rVV10 gives Sn4VTe10 (P-3m1) a formation enthalpy of -0.10 eV per atom.

MS-PBEl gives AlAg3La2 (Fmmm) (remark: doubtful: it includes the strain energy of another functional's geometry) a formation enthalpy of -0.36 eV per atom.